HSE06 on r2SCAN+rVV10 geometries predicts that HfS2 (P-3m1) with V on 11.1% of the Hf sites (1.7×10²¹ cm⁻³) (bulk layered crystal, periodic array of neutral dopants, at the undoped r2SCAN+rVV10 lattice, no spin-orbit coupling) (remark: not checked against measurements) has an average energy of the lowest minority-spin V d-like level in the conduction band referenced to the VBM of 2.16 eV, a bottom of the lowest-lying minority-spin vanadium d band in the conduction band above the valence-band edge of 2.11 eV, an upper edge of the lowest minority-spin V d band in the conduction band, above the VBM of 2.26 eV, an occupation of the lowest minority-spin V d level in the conduction band of 0.0 % and a V character of the lowest minority spin V d-derived conduction-band level of 63 %.